First-principles data

MgO, (0001) film, about 11 Å thick, with Ni for the outermost Mg by MS2 => electron work function 4.32 eV
MoO2, (100) surface slab, ~9 Å thick, outermost O replaced by Se by DFT (LDA) (remark: doubtful) => electron work function 5.22 eV